| compound | case | theory | remark | isotropic ¹¹⁵In HFCC [MHz] | principal ¹¹⁵In hyperfine coupling constant of least magnitude [MHz] | ¹¹⁵In hyperfine coupling tensor principal component (intermediate in magnitude) [MHz] | ¹¹⁵In hyperfine coupling tensor principal component (largest in magnitude) [MHz] |
|---|---|---|---|---|---|---|---|
| amorphous InGaZnO4 of low density (5.24 g/cm³) | In atom (neighbours O at 2.07, 2.11, 2.12, 2.15 and 2.17 Å; nearest metal In at 3.24 Å; 4.57 Å from the defect) at an O vacancy holding one H (charge 0; as H on metal; the missing O was bonded to 2 In, 1 Ga and 1 Zn; nearest metals Zn at 1.7 Å, Ga at 1.9 Å, In at 2.3 Å, In at 2.6 Å and In at 3.9 Å) | LAK on r2SCAN geometries | not checked against measurements; a learned potential made the glass; the isotropic part lacks core polarization; this form is never the stable one in HSE06 | 83.0 | 81.0 | 81.0 | 87.0 |